crystal & symmetry & system & functional & result & expt. \\
\hline
rutile manganous fluoride & P4$_2$/mnm & transition: Néel & r2SCAN+rVV10 fit to orders & mean-field Néel temperature T_N from energy mapping 134 K; Curie-Weiss temperature from energy mapping -138 K; spin-wave bandwidth (total-energy mapping method) 14 meV; spin-wave speed c from a spin model fitted to the energies of magnetic orderings 5.0 km/s & Curie-Weiss temperature = -80 K (approximate, magnetic susceptibility) \\
MnTiCl$_4$ (manganese titanium chloride) & P2/m & - & r2SCAN+U+rVV10 fit to orders, mean field & mean-field Néel temperature T_N from energy mapping 69 K & - \\
CoAsO$_4$ & Cmcm & transition: Néel & r2SCAN+U fit to orders & mean-field Néel temperature T_N from energy mapping 129 K; Curie-Weiss temperature from energy mapping -65 K; spin-wave bandwidth (total-energy mapping method) 27 meV; spin-wave speed c from a spin model fitted to the energies of magnetic orderings 7.6 km/s & - \\
Tl$_2$NiMnCl$_6$ (thallium nickel manganese chloride) & P4/mmm & - & r2SCAN+U+rVV10 fit to orders, mean field & mean-field Néel temperature T_N from energy mapping 369 K & - \\